Within r²SCAN+rVV10, Ca-alloyed rock-salt BaO containing 2 Ca in place of Ba per 16 formula units (one quasi-random cell, stress-free, space group Fmmm, pseudocubic axes a ≤ b ≤ c) (remark: this method missed its lab check; functionals disagree on whether it's polar; its symmetry isn't settled) is found to have a soft-mode frequency along a of 24 cm-1, a soft-mode frequency along b of -9 cm-1, a soft-mode frequency along c of -9 cm-1, a soft-mode share of the ionic permittivity along a of 0.94, a soft-mode share of the ionic permittivity along b of 0.87 and a soft-mode share of the ionic permittivity along c of 0.87.
Within LDA, a perovskite SrZrO3 supercell of 8 formula units with 1 Sr vacancy and 1 O vacancy (lowest in energy of the configurations tested, no applied stress, space group Pm, referred to pseudocubic axes a ≤ b ≤ c) (remark: the same calculation in r2SCAN+rVV10 missed its lab check) is found to have a soft-mode frequency along a of 220 cm-1, a soft-mode frequency along b of 222 cm-1, a soft-mode frequency along c of 216 cm-1, a soft-mode share of the ionic permittivity along a of 0.12, a soft-mode share of the ionic permittivity along b of 0.17 and a soft-mode share of the ionic permittivity along c of 0.23.
Sn-substituted Ruddlesden-Popper Sr5Ti4O13 (2 Sn on Ti sites per 2 f.u.) (lowest arrangement found, stress-free, space group Aea2, the ideal Ruddlesden-Popper cell's axes a ≤ b) was studied in r²SCAN+rVV10 (remark: this method missed its lab check; functionals disagree on whether it's polar; its symmetry isn't settled), where its soft-mode frequency along a equals 15 cm-1, its soft-mode frequency along b equals 15 cm-1, its soft-mode frequency along c equals 181 cm-1, its soft-mode share of the ionic permittivity along a equals 0.52, its soft-mode share of the ionic permittivity along b equals 0.52 and its soft-mode share of the ionic permittivity along c equals 0.11.
Within LDA, (Al, Ta) co-doped SrZrO3 perovskite (1 Al and 1 Ta on Zr sites per 8 f.u.) (stress-free P-1 structure, most stable ordering found, pseudocubic frame with a ≤ b ≤ c) (remark: the same calculation in r2SCAN+rVV10 missed its lab check) is found to have a soft-mode frequency along a of 58 cm-1, a soft-mode frequency along b of 58 cm-1, a soft-mode frequency along c of 58 cm-1, a soft-mode share of the ionic permittivity along a of 0.22, a soft-mode share of the ionic permittivity along b of 0.45 and a soft-mode share of the ionic permittivity along c of 0.25.
(La, Cl) co-doped rutile TiO2 with 1 La replacing Ti and 1 Cl replacing O in 16 formula units (space group Cm, lowest-energy configuration sampled, fully relaxed at zero pressure, a ≤ b in the parent rutile frame) was studied in PBEsol (remark: the same calculation in r2SCAN+rVV10 missed its lab check; the rutile cell can't hold a distortion that may lower it; functionals disagree on whether it's polar; the cell is polar, so this may be a frozen ferroelectric's response; its symmetry isn't settled; undoped rutile TiO2 comes out much too soft), where its soft-mode frequency along a equals -14 cm-1, its soft-mode frequency along b equals -14 cm-1, its soft-mode frequency along c equals 82 cm-1, its soft-mode share of the ionic permittivity along a equals 0.53, its soft-mode share of the ionic permittivity along b equals 0.53 and its soft-mode share of the ionic permittivity along c equals 0.31.
Within LDA, (Y, F) co-doped rutile TiO2 with 2 Y replacing Ti and 2 F replacing O in 8 formula units (lowest-energy config. found, stress = 0, SG P1, ideal rutile axes, a ≤ b) (remark: the same calculation in r2SCAN+rVV10 missed its lab check; the rutile cell is partly reconstructed; undoped rutile TiO2 comes out much too soft) is found to have a soft-mode frequency along a of 242 cm-1 and a soft-mode share of the ionic permittivity along b of 0.18.
Within LDA, rutile TiO2 with 1 In for Ti and 1 Ta for Ti in 16 formula units (lowest arrangement found, stress-free, space group Cm, the ideal rutile cell's axes a ≤ b) (remark: the same calculation in r2SCAN+rVV10 missed its lab check; the rutile cell can't hold a distortion that may lower it; functionals disagree on how polar it is; the cell is polar, so this may be a frozen ferroelectric's response; undoped rutile TiO2 comes out much too soft) is found to have a soft-mode frequency along a of 51 cm-1, a soft-mode frequency along b of 51 cm-1, a soft-mode frequency along c of 38 cm-1, a soft-mode share of the ionic permittivity along a of 0.11, a soft-mode share of the ionic permittivity along b of 0.11 and a soft-mode share of the ionic permittivity along c of 0.80.
a (001) superlattice of perovskite SrTiO3 and LaScO3 (1 and 1 cation planes in turn, stress-free, space group Pc, pseudocubic axes a ≤ b) was studied in PBEsol (remark: the same calculation in r2SCAN+rVV10 missed its lab check; the cell is polar, so this may be a frozen ferroelectric's response; omits the quantum motion that keeps real SrTiO3 non-polar), where its soft-mode frequency along a equals 118 cm-1, its soft-mode frequency along b equals 118 cm-1, its soft-mode frequency along c equals 61 cm-1, its soft-mode share of the ionic permittivity along a equals 0.10, its soft-mode share of the ionic permittivity along b equals 0.10 and its soft-mode share of the ionic permittivity along c equals 0.15.